Simulation summary

crystal  space group  functional  remark  ΔE_mix vs. P4/mmm ScZrNi2 and P4/mmm ScHfNi2 [meV/atom]
Sc3HfZr2Ni6  C2/m  DFT-LDA  doubtful: it includes the strain energy of another functional's geometry  -0.539